Computed values

Task: estimate the HSE06 on r2SCAN geometries result for P63mc 4H-SiC with 6.25% Tl occupancy of the C sublattice (3.0×10²¹ cm⁻³) (periodic supercell, dopant charge state q = 0, h site next to 4 Si, undoped r2SCAN cell parameters, site point group 3m, SOC not included) (remark: not checked against measurements; the structure may be peculiar to so small a cell; another form is close in energy, and other methods may prefer it).
Answer: theoretical mean energy of the Tl p level in the gap (above the valence band edge) 1.97 eV, theoretical bottom of the Tl p level in the gap (above the valence band edge) 1.87 eV, theoretical top of the Tl p level in the gap (above the valence band edge) 2.03 eV, filling of the Tl p level in the gap 100 % and share on Tl of the Tl p level in the gap 32 %